Compound & Case & Method & Remark & Reaction energy per newly adsorbed molecule as the surface density rises from 0 to 0.8 molecules/nm² [eV] \\
\hline
amorphous HfO$_2$ surface with an OH density of 6.7 nm⁻² & inhibitor layer of 1-octanethiol (bound by OctSH + OH* → C8H17S* + H2O), 1.19 nm² supercell & optB88-vdW//r2SCAN+rVV10 & r2SCAN+rVV10 missed its lab check on layers' densities and losses; one patch of a glass that a learned potential made & -0.72 \\